DFT results

| crystal | system | theory | remark | C_Q(¹⁷O) [MHz] | η$_{Q}$ |
|---|---|---|---|---|---|
| amorphous InGaZnO$_{4}$ (a-InGaZnO$_{4}$) | O atom (bonded to 2 In, 1 Ga and 1 Zn; 3.81 Å from the defect) at interstitial H (charge -1; as H on metal; nearest metals Zn at 1.6 Å, Zn at 1.7 Å, In at 3.2 Å, In at 3.2 Å and Ga at 3.3 Å) | DFT (r2SCAN) | such values missed their lab check; a learned potential made the glass; usually not the lowest form at this charge | 2.47 | 0.44 |